Ir(111), with a quarter layer of O in fcc hollows (2×2), recoil ejection of IrO from the surface, IrO with its shared ligands kicked outward normal to the surface, its Ir bonded to 9 surface Ir atoms and its O atoms making 2 bonds to surface Ir, Ir 1.22 Å under the uppermost atom, 1.02 nm², 0 K, one run at 9.908 eV recoil by r²SCAN molecular dynamics -> largest force drawing IrO back toward the surface 4.27 eV/Å, upward displacement of the IrO at maximum restoring force 1.48 angstrom, emission angle θ with respect to the surface normal as the IrO comes clear 5 degrees, lateral center-of-mass kinetic energy of IrO upon detachment from the surface 0.01 eV, ro-vibrational KE of IrO upon detachment from the surface 0.36 eV, kinetic energy in the slab upon escape of the IrO species 0.35 eV